Calculated properties

| compound | case | theory | remark | result |
|---|---|---|---|---|
| Ni at the fcc Rh Σ5 (310)[001] symmetric tilt GB | A = 0.91 nm² per solute | DFT-r2SCAN | not checked against measurements | energy change on moving the solute from a substitutional site in bulk Rh to the free-surface site where cleavage leaves it -0.06 eV |
| Cu at the coincidence interface of Rh(111) with bcc Ta(110) | one solute atom per 0.75 nm², matched at 6:5 surface cells, rotated by 19.5°, Ta strained by -0.4% and -2.4% | DFT-r2SCAN | not checked against measurements; an idealized interface, with no sites tried inside the Ta; the host has moments that may be an artifact; the conductor would break within itself first | fracture-surface segregation energy of a solute in Rh, from a bulk substitutional site to the Rh fracture surface, negative if bound -0.36 eV |
| Ti at the Rh(111)/β-Si3N4(0001) coincidence interface | one solute atom per 1.56 nm², with Si3N4 strained 2% and 2% to fit a 25:3 surface-cell match at 30° rotation | DFT-r2SCAN | not checked against measurements; an idealized interface, with no sites tried inside the Si3N4; the host has moments that may be an artifact; includes a transfer of charge that parted faces wouldn't have | E_seg,FS (solute, bulk Rh substitutional site to Si3N4 fracture surface, negative if bound) 1.39 eV |
| Ru at the coincidence interface of Rh(111) with Ti-terminated TiN(111) | one solute atom per 1.00 nm², matched at 16:13 surface cells, rotated by 13.9°, TiN strained by -0.4% and -0.4% | DFT-r2SCAN | not checked against measurements; an idealized interface, with no sites tried inside the TiN; the conductor would break within itself first | E_seg,FS (solute, bulk Rh substitutional site to TiN fracture surface, negative if bound) 0.22 eV |